Calculations on Cr2Mn15Zr2 (No. 8) with DFT-r2SCAN yield a maximum spin moment within an atomic sphere of 3.61 Bohr magnetons. Calculations on La4MgAg5 (P4/mmm) with DFT-r2SCAN yield a reflectivity for light of wavelength 450 nm of 52 %, a reflectivity for light of wavelength 550 nm of 60 %, a reflectivity for light of wavelength 633 nm of 62 % and a reflectivity for light of wavelength 650 nm of 61 %. With r2SCAN+rVV10 shifted to the HSE06 gap, we obtain for CsLaGeI6 (P312) a refractive index in the long-wavelength limit of 2.07, an ion-clamped dielectric constant of 4.27, a n(589 nm) of 2.18, a birefringence in the long-wavelength limit of 0.044, a birefringence at 589 nm of 0.070 and an Abbe value of 12. Calculations on Al3CoSc (No. 62) with DFT-r2SCAN yield a formation energy per atom of -0.47 eV/atom. With DFT-r2SCAN, we obtain for BC2Y2 (No. 139) an unscreened plasma energy of the conduction electrons of 3.99 eV, a lowest principal unscreened plasma frequency of 2.84 eV, an energy of the lowest plasmon mode of 12.73 eV, a solar absorptivity of the opaque material of 60 %, a VLT (10 nm film) of 47 % and a width of the hyperbolic region of 0.00 eV. With r2SCAN+U, we obtain for La2AlVO6 (P21/c) an occupation n_5d per La atom of 1.1, an occupied La 5d band center relative to the valence band maximum of -4.43 eV, an occupation n_4f per La atom of 0.2, an occupied La 4f band center relative to the valence band maximum of -3.47 eV, an occupation n_3p per Al atom of 0.6 and an occupied Al 3p band center relative to the valence band maximum of -5.59 eV. Calculations on Pb2TiGeO6 (P4mm) with DFT-r2SCAN yield a density-of-states mass of conduction electrons of 1.4 m0, a conduction-band effective DOS at 300 K of 4e+19 per cm³, an E_CB2 − E_CB1 of 0.48 eV, a valence-band hole effective mass of 0.63 m0, an effective hole mass for density of states calculations of 1.1 m0 and an effective density of states for holes at T = 300 K of 3e+19 per cm³. With DFT-r2SCAN, we obtain for Rh3Y4 (No. 220) (remark: metallic, and in good metals electrons carry most of the heat) a bulk/shear modulus ratio of 3.73, a speed of longitudinal sound waves of 4.10 km/s, a transverse elastic wave velocity vt of 1.82 km/s, a Debye-averaged speed of sound of 2.05 km/s, a Debye temperature θD of 217 K and a minimal lattice thermal conductivity (k_min) of 0.54 W m-1 K-1. With DFT-r2SCAN, we obtain for Hf3TiSb2As2 (P3m1) a Bader volume averaged over Hf sites of 14.9 Å3, a Bader volume averaged over Ti sites of 11.2 Å3, a Bader volume averaged over Sb sites of 30.9 Å3 and a Bader volume averaged over As sites of 25.3 Å3. With DFT-r2SCAN, we obtain for GaIrPdSc (No. 119) a N_3d(EF) of Sc in states/(eV·Sc atom) of 0.33, a N_5d(EF) of Ir in states/(eV·Ir atom) of 0.18, a N_4d(EF) of Pd in states/(eV·Pd atom) of 0.11, a N_4s(EF) of Ga in states/(eV·Ga atom) of 0.025 and a N_4p(EF) of Ga in states/(eV·Ga atom) of 0.25. Calculations on monoclinic BaCO3 (P21/m) with DFT-r2SCAN yield an elastic stiffness constant C11 of 92.0 GPa, an elastic stiffness constant C12 of 55.0 GPa, an elastic stiffness constant C13 of 39.7 GPa, an elastic stiffness constant C22 of 119 GPa, an elastic stiffness constant C23 of 28.6 GPa and an elastic stiffness constant C33 of 80.3 GPa. Calculations on CuZnZr4 (No. 124) with DFT-r2SCAN yield an ε1 at 633 nm of -7.3 and an imaginary part of the dielectric function at 633 nm of 19. Calculations on LaSi2Zn (No. 141) with DFT-r2SCAN yield a principal EFG component Vzz at the La site of 1.87 ×10²¹ V/m², a ηQ(La) of 0.09, a magnitude of the La quadrupole coupling constant of 9.32 MHz, a frequency of the uppermost La NQR line of 2.00 MHz, a principal EFG component Vzz at the Zn site of 2.98 ×10²¹ V/m² and a ηQ(Zn) of 0.94. With r2SCAN+rVV10, we obtain for Bi2SbSc4Se (No. 10) a DOS(EF) (with SOC) of 0.35 per eV per atom. Calculations on Au4Ca2Ga3Sn (No. 115) with DFT-r2SCAN yield a formation energy per atom of -0.57 eV/atom. Calculations on C10H11NTe (No. 2) with r2SCAN+SOC yield a valence-band spin splitting of 0.00 meV, a spin-splitting parameter α of the valence band of 0.00 eV Å, a conduction-band spin splitting Δc of 0.00 meV and a CB spin-splitting coefficient α of 0.00 eV Å.